Relaxed structures from a DFT study of the etch step *In + *OH + HF(g) + H2O(g) → *In-F + H2O(g) + H2O(g) (HF turning OH into H2O, with H2O as the proton's relay) on hydroxylated bixbyite In2O3(111), with 3.4 bridging OH per nm²

They can include metastable forms, forms that only their symmetry keeps from distorting, and reference structures, such as a clean host or a free molecule. Many lattices were held, and may come from another functional. Learned potentials proposed many of the starting structures, and made any amorphous part.

A slab (1 F, 15 H, 48 In and 79 O atoms), relaxed in r2SCAN+rVV10 with the first 49 atoms held:
143
Lattice="14.3236 0 0 -7.1618 12.4046 0 0 0 27.5" pbc="T T F"
H 4.276 0.312 6.001
H 11.913 3.546 6
H 5.291 8.563 6
H 0.086 6.326 6.257
H -1.729 9.163 6.256
H 1.632 9.319 6.257
O 4.125 0.157 6.938
O 12.12 3.493 6.937
O 5.232 8.755 6.94
O -0.043 6.332 7.211
O 1.694 9.202 7.21
O -1.659 9.272 7.21
O 3.449 5.996 7.621
O -3.697 6.417 7.621
O 0.241 12.394 7.621
O 8.838 3.029 7.812
O 5.363 3.233 7.812
O 7.277 6.14 7.812
O 10.528 0.131 7.859
O 2.008 3.218 7.858
O 8.942 9.053 7.859
In -1.904 5.331 8.169
In 3.492 8.091 8.17
In -1.595 11.385 8.169
In 3.666 1.933 8.328
In 7.031 1.986 8.265
In 10.812 2.209 8.328
In 9.084 5.096 8.264
In 5.364 5.319 8.264
In 7 8.26 8.328
In -0.003 8.269 8.389
In 1.7 5.216 8.525
In -3.497 8.32 8.525
In 1.79 11.269 8.525
In 0.347 2.245 8.673
In -5.394 10.978 8.673
In 5.04 11.583 8.672
O 1.87 0.644 8.817
O 12.826 1.298 8.816
O 6.782 10.46 8.818
O -0.257 4.351 9.133
O 3.517 10.007 9.134
O -3.268 10.448 9.133
O 5.279 0.783 9.196
O 11.002 4.181 9.196
O 5.197 7.437 9.195
O -1.653 7.294 9.305
O 1.667 7.327 9.305
O -0.021 10.185 9.306
O 7.335 2.225 10.345
O 5.457 4.939 10.331
O 8.722 5.186 10.346
O 3.476 2.354 10.524
O 7.454 8.205 10.532
O 10.543 1.828 10.563
O 1.943 4.891 10.695
O -3.911 8.266 10.692
O 1.955 11.65 10.724
O -5.563 11.146 10.848
O 0.297 2.026 10.85
O 5.262 11.644 10.857
In 2.058 0.877 11.168
In 5.403 1.303 11.197
In 12.548 1.346 11.166
In 10.498 4.027 11.217
In 5.572 7.064 11.212
In 6.89 10.178 11.178
In 0.008 4.151 11.318
In -3.589 10.329 11.309
In 3.572 10.328 11.342
In 7.164 4.112 11.384
In 3.817 4.228 11.473
In 1.792 6.945 11.469
In 8.904 6.971 11.482
In -2.061 7.382 11.46
In 0.263 10.487 11.477
In 8.766 1.18 11.565
O -0.282 6.264 11.79
O 1.882 9.034 11.818
O -1.611 9.531 11.768
O -1.92 3.395 11.948
O 5.199 9.032 11.962
O -3.263 12.386 11.958
O 6.854 0.075 12.143
O 10.844 5.909 12.149
O 3.767 6.427 12.137
O 5.584 3.046 12.389
O 8.894 3.265 12.422
O 6.996 6.014 12.398
O 1.649 1 13.315
O 12.702 0.952 13.307
O 7.214 10.467 13.312
O 0.281 3.965 13.504
O 3.321 4.088 13.482
O 9.028 7.46 13.49
O -3.905 10.183 13.469
O 3.616 10.663 13.524
O 9.085 0.74 13.663
O 1.497 7.007 13.848
O -1.87 7.621 13.804
O 0.319 10.271 13.811
In -0.332 6.055 13.983
In 2.084 9.116 14.04
In -1.804 9.68 13.951
In -1.662 3.088 14.113
In 5.384 9.401 14.135
In -3.729 12.348 14.117
In -7.126 12.392 14.226
In 7.164 0.064 14.307
In 3.511 6.067 14.346
In 10.662 6.335 14.353
In 10.966 0.201 14.451
In 8.961 2.946 14.518
In 1.891 2.95 14.503
In 5.205 3.193 14.47
In 7.286 6.279 14.48
In 8.76 9.281 14.481
O -1.979 5.078 14.825
O 3.83 8.117 14.802
O -1.903 11.583 14.846
O 7.013 2.159 14.889
O 8.965 5.041 14.939
O 5.47 5.245 14.935
O 10.923 2.305 14.991
O 3.665 1.843 15.073
O 6.936 8.292 15.086
O 0.04 1.949 15.425
O -5.457 11.41 15.418
O 5.593 11.412 15.377
O 2.181 4.796 15.738
O -4.069 8.145 15.718
O 2.025 9.699 16.267
H 2.513 10.61 16.301
H 5.469 11.397 16.333
F 3.027 11.927 16.288
H -0.109 1.964 16.378
H -5.388 11.542 16.37
H -0.822 11.592 16.454
H 2.686 9.046 16.551
O 0.109 11.88 16.551
H 2.408 4.731 16.672
H -4.231 7.986 16.654
H 0.632 11.076 16.704

A slab (1 F, 15 H, 48 In and 79 O atoms), relaxed in r2SCAN+rVV10 with the first 49 atoms held:
143
Lattice="14.3236 0 0 -7.1618 12.4046 0 0 0 27.5" pbc="T T F"
H 4.276 0.312 6.001
H 11.913 3.546 6
H 5.291 8.563 6
H 0.086 6.326 6.257
H -1.729 9.163 6.256
H 1.632 9.319 6.257
O 4.125 0.157 6.938
O 12.12 3.493 6.937
O 5.232 8.755 6.94
O -0.043 6.332 7.211
O 1.694 9.202 7.21
O -1.659 9.272 7.21
O 3.449 5.996 7.621
O -3.697 6.417 7.621
O 0.241 12.394 7.621
O 8.838 3.029 7.812
O 5.363 3.233 7.812
O 7.277 6.14 7.812
O 10.528 0.131 7.859
O 2.008 3.218 7.858
O 8.942 9.053 7.859
In -1.904 5.331 8.169
In 3.492 8.091 8.17
In -1.595 11.385 8.169
In 3.666 1.933 8.328
In 7.031 1.986 8.265
In 10.812 2.209 8.328
In 9.084 5.096 8.264
In 5.364 5.319 8.264
In 7 8.26 8.328
In -0.003 8.269 8.389
In 1.7 5.216 8.525
In -3.497 8.32 8.525
In 1.79 11.269 8.525
In 0.347 2.245 8.673
In -5.394 10.978 8.673
In 5.04 11.583 8.672
O 1.87 0.644 8.817
O 12.826 1.298 8.816
O 6.782 10.46 8.818
O -0.257 4.351 9.133
O 3.517 10.007 9.134
O -3.268 10.448 9.133
O 5.279 0.783 9.196
O 11.002 4.181 9.196
O 5.197 7.437 9.195
O -1.653 7.294 9.305
O 1.667 7.327 9.305
O -0.021 10.185 9.306
O 7.317 2.241 10.336
O 5.44 4.944 10.337
O 8.716 5.213 10.336
O 10.55 1.841 10.534
O 3.477 2.341 10.535
O 7.447 8.212 10.533
O 1.944 4.885 10.7
O -3.91 8.28 10.7
O 1.954 11.647 10.695
O 0.29 2.02 10.858
O -5.56 11.142 10.856
O 5.265 11.642 10.857
In 2.053 0.873 11.192
In 5.415 1.279 11.215
In 12.534 1.345 11.187
In 10.501 4.05 11.215
In 5.559 7.066 11.212
In 6.891 10.182 11.176
In 0.001 4.139 11.328
In -3.581 10.334 11.327
In 3.566 10.336 11.316
In 7.159 4.128 11.377
In 8.761 1.197 11.491
In 3.816 4.21 11.485
In 1.786 6.93 11.462
In 8.902 6.988 11.484
In -2.058 7.39 11.465
In 0.26 10.49 11.464
O -0.288 6.256 11.795
O 1.883 9.023 11.79
O -1.607 9.527 11.788
O -1.934 3.395 11.964
O 5.188 9.034 11.96
O -3.264 12.383 11.97
O 6.874 0.047 12.155
O 10.834 5.935 12.154
O 3.762 6.433 12.166
O 5.597 3.038 12.397
O 8.888 3.328 12.399
O 6.989 6.028 12.389
O 12.649 0.943 13.324
O 1.644 0.965 13.345
O 7.2 10.457 13.327
O 9.137 0.836 13.498
O 0.269 3.945 13.513
O 3.32 4.064 13.489
O 8.998 7.484 13.5
O -3.884 10.198 13.512
O 3.584 10.655 13.488
O 1.496 6.991 13.845
O -1.867 7.62 13.831
O 0.356 10.202 13.826
In -0.344 6.031 13.986
In 2.101 9.1 13.985
In -1.773 9.686 13.982
In -1.694 3.048 14.139
In 5.357 9.461 14.1
In -3.676 12.341 14.145
In 7.147 12.391 14.252
In 3.486 6.044 14.355
In 10.653 6.342 14.358
In 0.168 12.402 14.363
In 10.845 0.161 14.514
In 1.885 2.922 14.504
In 8.969 2.939 14.48
In 5.232 3.158 14.48
In 7.288 6.26 14.461
In 8.757 9.299 14.507
O -2.003 5.054 14.81
O -1.787 11.609 14.815
O 7.051 2.117 14.922
O 8.963 5.039 14.922
O 5.462 5.241 14.922
O 3.788 8.159 14.866
O 3.673 1.835 15.081
O 10.896 2.263 15.077
O 6.883 8.28 15.106
O 0.024 1.938 15.437
O -5.51 11.384 15.443
O 5.455 11.443 15.376
O 2.17 4.789 15.731
O -4.115 8.124 15.731
O 1.936 11.85 15.715
H 5.505 11.256 16.349
H -0.123 1.927 16.39
H -5.491 11.481 16.404
H 6.011 8.242 16.525
H 4.483 8.268 16.55
H 2.36 4.758 16.674
H -4.213 7.997 16.68
H 1.901 11.953 16.671
O 5.248 8.369 17.166
H 5.378 9.64 17.602
F 5.537 10.642 17.84

A slab (1 F, 15 H, 48 In and 79 O atoms), relaxed in r2SCAN+rVV10 with the first 49 atoms held:
143
Lattice="14.3236 0 0 -7.1618 12.4046 0 0 0 27.5" pbc="T T F"
H 4.276 0.312 6.001
H 11.913 3.546 6
H 5.291 8.563 6
H 0.086 6.326 6.257
H -1.729 9.163 6.256
H 1.632 9.319 6.257
O 4.125 0.157 6.938
O 12.12 3.493 6.937
O 5.232 8.755 6.94
O -0.043 6.332 7.211
O 1.694 9.202 7.21
O -1.659 9.272 7.21
O 3.449 5.996 7.621
O -3.697 6.417 7.621
O 0.241 12.394 7.621
O 8.838 3.029 7.812
O 5.363 3.233 7.812
O 7.277 6.14 7.812
O 10.528 0.131 7.859
O 2.008 3.218 7.858
O 8.942 9.053 7.859
In -1.904 5.331 8.169
In 3.492 8.091 8.17
In -1.595 11.385 8.169
In 3.666 1.933 8.328
In 7.031 1.986 8.265
In 10.812 2.209 8.328
In 9.084 5.096 8.264
In 5.364 5.319 8.264
In 7 8.26 8.328
In -0.003 8.269 8.389
In 1.7 5.216 8.525
In -3.497 8.32 8.525
In 1.79 11.269 8.525
In 0.347 2.245 8.673
In -5.394 10.978 8.673
In 5.04 11.583 8.672
O 1.87 0.644 8.817
O 12.826 1.298 8.816
O 6.782 10.46 8.818
O -0.257 4.351 9.133
O 3.517 10.007 9.134
O -3.268 10.448 9.133
O 5.279 0.783 9.196
O 11.002 4.181 9.196
O 5.197 7.437 9.195
O -1.653 7.294 9.305
O 1.667 7.327 9.305
O -0.021 10.185 9.306
O 7.318 2.242 10.336
O 5.442 4.942 10.336
O 8.72 5.215 10.338
O 10.552 1.844 10.533
O 3.479 2.343 10.533
O 7.448 8.209 10.533
O 1.933 4.883 10.703
O -3.912 8.283 10.703
O 1.964 11.649 10.695
O 0.288 2.019 10.858
O -5.558 11.139 10.857
O 5.266 11.645 10.855
In 2.057 0.874 11.189
In 5.417 1.28 11.216
In 12.533 1.344 11.189
In 10.503 4.052 11.216
In 5.552 7.067 11.213
In 6.885 10.177 11.17
In -0.004 4.137 11.332
In -3.574 10.339 11.321
In 3.574 10.338 11.323
In 7.159 4.13 11.376
In 8.765 1.199 11.488
In 3.812 4.213 11.486
In 1.779 6.928 11.468
In 8.898 6.988 11.49
In -2.067 7.386 11.46
In 0.274 10.491 11.458
O -0.306 6.259 11.804
O 1.89 9.025 11.786
O -1.593 9.511 11.78
O -1.938 3.391 11.971
O 5.182 9.031 11.962
O -3.258 12.382 11.973
O 6.877 0.045 12.152
O 10.835 5.939 12.165
O 3.756 6.42 12.153
O 5.599 3.039 12.396
O 8.89 3.331 12.396
O 6.989 6.032 12.39
O 12.648 0.934 13.331
O 1.655 0.974 13.332
O 7.183 10.444 13.308
O 9.146 0.843 13.493
O 0.261 3.945 13.518
O 3.318 4.065 13.491
O 9.002 7.482 13.51
O -3.855 10.198 13.509
O 3.604 10.67 13.506
O 1.478 6.985 13.831
O 0.382 10.216 13.817
O -1.887 7.64 13.911
In -0.358 6.033 13.995
In 2.113 9.091 13.979
In -1.735 9.709 13.952
In -1.689 3.044 14.147
In 5.345 9.431 14.13
In -3.673 12.346 14.159
In 7.164 12.382 14.226
In 7.34 0.01 14.36
In 3.485 6.048 14.358
In 10.636 6.341 14.377
In 10.851 0.165 14.519
In 1.884 2.925 14.507
In 8.974 2.938 14.477
In 5.232 3.157 14.478
In 7.276 6.249 14.466
In 8.757 9.325 14.456
O -2.016 5.052 14.813
O 3.785 8.139 14.803
O -1.774 11.614 14.818
O 7.056 2.12 14.92
O 8.957 5.035 14.917
O 5.461 5.229 14.924
O 3.676 1.839 15.083
O 10.9 2.26 15.087
O 6.887 8.276 15.089
O 0.031 1.926 15.429
O -5.501 11.38 15.399
O 5.494 11.421 15.411
O 2.16 4.791 15.729
O 1.935 11.881 15.727
O -4.338 8.047 15.864
H 5.768 11.308 16.339
H -5.733 11.407 16.347
H -0.086 1.883 16.387
H -3.632 8.429 16.398
H 7.151 8.426 16.601
H 2.347 4.757 16.673
H 1.886 12.024 16.677
H 8.508 8.371 17.352
O 7.585 8.642 17.506
H 7.426 9.956 17.614
F 7.254 10.996 17.585

A slab (1 F, 15 H, 48 In and 79 O atoms), relaxed in r2SCAN+rVV10 with the first 49 atoms held:
143
Lattice="14.3236 0 0 -7.1618 12.4046 0 0 0 27.5" pbc="T T F"
H 4.276 0.312 6.001
H 11.913 3.546 6
H 5.291 8.563 6
H 0.086 6.326 6.257
H -1.729 9.163 6.256
H 1.632 9.319 6.257
O 4.125 0.157 6.938
O 12.12 3.493 6.937
O 5.232 8.755 6.94
O -0.043 6.332 7.211
O 1.694 9.202 7.21
O -1.659 9.272 7.21
O 3.449 5.996 7.621
O -3.697 6.417 7.621
O 0.241 12.394 7.621
O 8.838 3.029 7.812
O 5.363 3.233 7.812
O 7.277 6.14 7.812
O 10.528 0.131 7.859
O 2.008 3.218 7.858
O 8.942 9.053 7.859
In -1.904 5.331 8.169
In 3.492 8.091 8.17
In -1.595 11.385 8.169
In 3.666 1.933 8.328
In 7.031 1.986 8.265
In 10.812 2.209 8.328
In 9.084 5.096 8.264
In 5.364 5.319 8.264
In 7 8.26 8.328
In -0.003 8.269 8.389
In 1.7 5.216 8.525
In -3.497 8.32 8.525
In 1.79 11.269 8.525
In 0.347 2.245 8.673
In -5.394 10.978 8.673
In 5.04 11.583 8.672
O 1.87 0.644 8.817
O 12.826 1.298 8.816
O 6.782 10.46 8.818
O -0.257 4.351 9.133
O 3.517 10.007 9.134
O -3.268 10.448 9.133
O 5.279 0.783 9.196
O 11.002 4.181 9.196
O 5.197 7.437 9.195
O -1.653 7.294 9.305
O 1.667 7.327 9.305
O -0.021 10.185 9.306
O 7.318 2.241 10.338
O 5.444 4.941 10.335
O 8.717 5.212 10.336
O 10.545 1.845 10.534
O 3.478 2.34 10.537
O 7.449 8.214 10.534
O 1.946 4.882 10.693
O -3.909 8.279 10.7
O 1.96 11.645 10.702
O 0.287 2.019 10.856
O -5.562 11.142 10.859
O 5.263 11.643 10.856
In 2.052 0.874 11.194
In 5.415 1.278 11.217
In 12.531 1.342 11.172
In 10.499 4.053 11.21
In 5.561 7.069 11.215
In 6.887 10.181 11.191
In 0.005 4.143 11.314
In -3.585 10.333 11.329
In 3.575 10.323 11.32
In 7.157 4.131 11.379
In 8.762 1.195 11.49
In 3.817 4.213 11.487
In 1.787 6.926 11.464
In 8.9 6.987 11.484
In -2.059 7.392 11.463
In 0.263 10.487 11.466
O -0.294 6.256 11.784
O 1.881 9.022 11.784
O -1.608 9.53 11.793
O -1.933 3.393 11.95
O 5.193 9.03 11.97
O -3.265 12.383 11.976
O 6.885 0.052 12.162
O 10.843 5.929 12.152
O 3.763 6.42 12.153
O 5.601 3.034 12.4
O 8.891 3.334 12.401
O 6.991 6.027 12.397
O 1.631 0.978 13.345
O 12.614 0.954 13.321
O 7.174 10.483 13.339
O 9.15 0.875 13.512
O 0.283 3.956 13.49
O 3.324 4.065 13.494
O 9.02 7.478 13.494
O -3.891 10.196 13.515
O 3.597 10.646 13.491
O 1.487 6.978 13.826
O -1.865 7.616 13.836
O 0.363 10.205 13.83
In -0.347 6.029 13.977
In 2.103 9.085 13.978
In -1.776 9.685 13.984
In -1.659 3.05 14.095
In -3.689 12.338 14.15
In 5.357 9.411 14.155
In 7.134 12.403 14.255
In 3.494 6.051 14.358
In 10.653 6.343 14.353
In 0.164 12.403 14.366
In 10.843 0.134 14.488
In 1.882 2.928 14.507
In 8.938 2.951 14.475
In 5.222 3.158 14.479
In 7.278 6.281 14.478
In 8.743 9.296 14.502
O -2.007 5.033 14.804
O 3.776 8.138 14.813
O -1.791 11.608 14.816
O 7.041 2.111 14.934
O 8.962 5.036 14.94
O 5.468 5.228 14.928
O 3.666 1.832 15.085
O 10.901 2.276 15.137
O 6.91 8.29 15.077
O -0.014 1.959 15.408
O -5.509 11.406 15.438
O 5.44 11.469 15.408
O 2.152 4.788 15.727
O -4.104 8.122 15.731
O 1.933 11.893 15.715
H -0.314 2.013 16.329
H -5.475 11.522 16.395
H 5.436 11.537 16.385
H 11.485 2.315 16.455
H 2.333 4.751 16.672
H -4.235 7.982 16.675
H 1.91 11.912 16.676
O 12.093 2.223 17.319
H 12.185 0.862 17.76
F 5.15 12.293 17.95
H 11.795 2.87 17.965
